Calculated properties

Calculations on Mg2CdO3 (space group No. 9) with DD-r2SCANH yield a computed widest band gap in the vicinity of the Fermi level of 4.546 eV and a computed gap between the highest occupied and lowest unoccupied levels of 4.546 eV.
Calculations on the (110) facet of Cd2ZnSe3 (space group No. 36) (8.2 Å slab) with MACE-MPA-0 (machine-learned potential) yield a surface energy γ of 0.2 J/m^2.